baddeleyite-type HfO2, phosphorus atom occupying an oxygen lattice site, on the O site with 3 Hf neighbours at a mean 2.08 Å, net spin 1 μB at charge 0 and 0 μB at charge -1 by DD-r²SCAN (remark: one charge is never the lowest (negative U); the host also self-traps holes; such values missed their lab check) => emission linewidth at 0 K for hole capture by the -1 charge state 0.50 eV